DFT results

- SnSi2Ge3 (Cmc21), (010) surface, 10.5 Å film, hydrogen-capped: HSE12s (remark: doubtful: this k-mesh is coarse for a metal) CBM depth below vacuum 3.51 eV
- Cd₂SSe (P-1, No. 2), Cl_S defect (site 1 of 2), on 1 of 9 sublattice sites: r2SCAN meta-GGA (remark: doubtful) ΔE_sub -0.79 eV